Calculated properties

DFT-HSE06 predicts that Sr2SeH2 [I4/mmm] (+4.5% shear strain between [110] and [001]) has a theoretical Eg (direct) of 3.280 eV. GLLB-SC predicts that Be2Cd2STe3 [Pmm2] (on the lattice of Be2Hg2STe3) has a theoretical Eg (direct) of 1.968 eV. PBE0 gives Na2AgCl3 [Immm] (-2% biaxial strain in the (001) plane) a theoretical Eg (direct) of 5.339 eV, an energy difference ΔE with respect to the unstrained lattice of 2.766 meV/atom and a mean in-plane stress (negative in compression) of -1.011 GPa. RS-DDH predicts that ZrSnSSe₃ [No. 156] (under 1.5 GPa) has a theoretical Eg (direct) of 1.603 eV. PBEsol0 gives Pb2Sn2SeTe3 [R3m] (+0.5% biaxial strain in the (0001) plane) (remark: doubtful: the cells may differ in a second way, such as a distortion that only some of them made, so their differences needn't come from the stated change) a theoretical Eg (direct) of 0.961 eV. DFT-PBEsol predicts that Ag₂TiSeTe₂ [No. 36] (same cell size and shape as Ag₂SnSeTe₂) has a theoretical Eg (direct) of 0.302 eV. DFT-HSE06 predicts that GeSn2SiO8 [Cmm2] has a theoretical Eg (direct) of 3.432 eV. SCAN predicts that Ti₂S₄Br₃Cl [No. 1] (same cell size and shape as Hf₂S₄Br₃Cl) has a theoretical Eg (direct) of 1.098 eV.